## PdAs₂ (C2/c)
LDA results
formation energy: -0.29 eV per atom

## Al₃As₂P (Cc)
PET-OMat-S (machine-learned potential) results
formation energy: -0.53 eV per atom

## CeLaTe6 (Amm2), sheet, 1 layer
PET-OMat-S (machine-learned potential) results
remark: doubtful: it includes the strain energy of another functional's geometry
formation energy: -1.03 eV per atom

## α-NaS
PBEsol results
formation energy: -0.85 eV per atom
measured: formation enthalpy = -94.9 kcal/mol for Na2S2 (298 K)

## Ge₂BiSbTe₅ (Cm)
PBE results
remark: doubtful: it includes the strain energy of another functional's geometry
formation energy: -0.07 eV per atom

## MgCd₂ZnS₄ (P3m1)
PET-OMAD-S (machine-learned potential) results
formation energy: -0.86 eV per atom

## Pb₄S₃Se (R3̄m)
SCAN results
remark: doubtful: it includes the strain energy of another functional's geometry
formation energy: -0.62 eV per atom

## Na₂SiO₃ (Cmc2₁)
SevenNet-l3i5 (machine-learned potential) results
formation energy: -2.36 eV per atom
measured: formation enthalpy = -383.91 kcal/mol (298 K)

## BaSrF₂Cl₂ (Imma)
PBE results
formation energy: -3.27 eV per atom

## Mg3P2 (P-3m1)
r²SCAN results
remark: doubtful: it includes the strain energy of another functional's geometry
formation energy: -0.78 eV per atom
measured: Mg3P2 (Ia-3): formation enthalpy = -464 kJ/mol (298 K)

## SbAsP₂ (P1), sheet, 1-layer
SevenNet-l3i5+D3(BJ) (machine-learned potential) results
formation energy: 0.20 eV per atom

## CdTlIn₃As₄Se (R3m)
MACE-MPA-0+D3(BJ) (machine-learned potential) results
formation energy: -0.19 eV per atom

## CsRbLa₂Si₈ (C2)
LDA results
formation energy: -0.17 eV per atom

## ScCu₃ (I4/mmm)
PBEsol results
remark: doubtful: it includes the strain energy of another functional's geometry
formation energy: -0.15 eV per atom

## Ba2TaSnO6 (Fm-3m)
WC results
formation energy: -2.61 eV per atom

## α-GeSe
MACE-MPA-0 (machine-learned potential) results
remark: doubtful: it includes the strain energy of another functional's geometry
formation energy: -0.23 eV per atom
measured: formation enthalpy = -50.3 kJ/mol, or -0.26066 eV/atom (298.15 K)

## Cd₂AsPTe₆ (Cm)
PET-OMat-S (machine-learned potential) results
remark: doubtful: it includes the strain energy of another functional's geometry
formation energy: -0.04 eV per atom

## PdTa₂S₃Se₃, sheet
PBEsol results
remark: doubtful: it includes the strain energy of another functional's geometry
formation energy: -0.77 eV per atom

## TiVSi₄ (F222)
PBEsol results
remark: doubtful: it includes the strain energy of another functional's geometry
formation energy: -0.60 eV per atom

## In7P2As5 (R3m)
PBEsol results
formation energy: -0.19 eV per atom

## wurtzite SiC
PBE results
remark: doubtful: it includes the strain energy of another functional's geometry
formation energy: -0.27 eV per atom
measured: SiC (cubic, beta, F-43m): formation enthalpy = -65.3 kJ/mol (298.15 K)

## MgTiO₃ (C2/m)
SevenNet-l3i5+D3(BJ) (machine-learned potential) results
formation energy: -2.97 eV per atom
measured: MgTiO3 (geikelite, R-3): formation enthalpy = -1572.8 kJ/mol, or -3.2602 eV/atom (298.15 K)

## In₃Al₂GaN₆ (Cm)
PET-MAD-S 1.6+D3(BJ) (machine-learned potential) results
formation energy: -0.70 eV per atom

## Mg₂CdZnO₄ (Cm)
MACE-MPA-0 (machine-learned potential) results
formation energy: -2.04 eV per atom

## BiTaN2S (P-6m2)
AM05 results
remark: doubtful: it includes the strain energy of another functional's geometry
formation energy: -0.33 eV per atom

## HfTiV₄H₈ (I4̄)
PBE results
formation energy: -0.29 eV per atom

## Hf₃TaS₃Se₅ (Pm), sheet, 1-layer
LDA results
remark: doubtful: it includes the strain energy of another functional's geometry
formation energy: -1.26 eV per atom

## Hg₄Mg₃Zn₃S₄Te₆ (Pm)
SevenNet-l3i5+D3(BJ) (machine-learned potential) results
formation energy: -0.46 eV per atom

## Sr₄HfZrTi₂O₁₂ (Pmm2)
MACE-MPA-0 (machine-learned potential) results
formation energy: -3.36 eV per atom

## Cd₂AsI (R3m)
MS2 results
remark: doubtful: it includes the strain energy of another functional's geometry
formation energy: -0.23 eV per atom

## Zr₄Sc₂GaTe₂ (Amm2)
r²SCAN results
formation energy: -0.76 eV per atom

## PdSe₂O₅ (C2/c)
rVV10 results
formation energy: -0.74 eV per atom